BaAgSeF (P4/nmm, No. 129), point defect F_i
functional: HSE06
transition level above valence band (0/-1): 1.01 eV
transition level below conduction band (0/-1): 1.26 eV

ordered Hg0.5Cd0.5Te (R3m, No. 160), (01-18)-oriented surface, top layer CdTe (out of HgCdTe2), then HgCdTe2, from the bulk band edges
functional: r2SCAN+rVV10
ionization potential: 5.42 eV